Simulation summary

r2SCAN predicts that PtIrMgSc (space group P4mm) has an interband ε2 (3 eV) of 8.2 and an interband ε2 (5 eV) of 10.
r2SCAN predicts that Pt4Pd4Ir (space group I4/mmm) has an interband ε2 (0.5 eV) of 159, an interband ε2 (0.75 eV) of 87, an interband ε2 (1 eV) of 57, an interband ε2 (1.25 eV) of 41, an interband ε2 (1.5 eV) of 33 and an interband ε2 (2 eV) of 22.
r2SCAN gives Ga3Cu4PdSr2 (space group P-4m2) an interband ε2 (3 eV) of 6.0 and an interband ε2 (5 eV) of 4.8.
r2SCAN predicts that RhMnTi2 (space group P4/mmm) has an interband ε2 (3 eV) of 25 and an interband ε2 (5 eV) of 12.
r2SCAN gives Al2Cu3Ni (space group Cmmm) an interband ε2 (0.5 eV) of 45, an interband ε2 (0.75 eV) of 23, an interband ε2 (1 eV) of 9.6, an interband ε2 (1.25 eV) of 7.2, an interband ε2 (1.5 eV) of 7.0 and an interband ε2 (2 eV) of 12.
r2SCAN predicts that Ti3MoAl (space group Cmcm) has an interband ε2 (0.5 eV) of 79, an interband ε2 (0.75 eV) of 60, an interband ε2 (1 eV) of 47, an interband ε2 (1.25 eV) of 41, an interband ε2 (1.5 eV) of 38 and an interband ε2 (2 eV) of 27.
r²SCAN+rVV10 predicts that Sc2PBr2 (space group P-3m1) has an interband ε2 (0.5 eV) of 0.01, an interband ε2 (0.75 eV) of 0.19, an interband ε2 (1 eV) of 0.22, an interband ε2 (1.25 eV) of 0.12, an interband ε2 (1.5 eV) of 0.13 and an interband ε2 (2 eV) of 5.1.
r2SCAN predicts that Ag3Pd3Mg2 (space group Pmmm) has an interband ε2 (0.5 eV) of 40, an interband ε2 (0.75 eV) of 45, an interband ε2 (1 eV) of 32, an interband ε2 (1.25 eV) of 32, an interband ε2 (1.5 eV) of 22 and an interband ε2 (2 eV) of 15.
r2SCAN gives GaTi4N2 (space group Cmcm) an interband ε2 (3 eV) of 14 and an interband ε2 (5 eV) of 8.6.
r2SCAN predicts that Ag4Zn (space group C2/m) has an interband ε2 (3 eV) of 3.2 and an interband ε2 (5 eV) of 3.6.
r2SCAN predicts that Zn3Ir4Nb (space group P4/mmm) has an interband ε2 (3 eV) of 25 and an interband ε2 (5 eV) of 11.
r2SCAN gives Ag2Pd9Mo (space group P4/mmm) an interband ε2 (0.5 eV) of 108, an interband ε2 (0.75 eV) of 74, an interband ε2 (1 eV) of 63, an interband ε2 (1.25 eV) of 46, an interband ε2 (1.5 eV) of 38 and an interband ε2 (2 eV) of 27.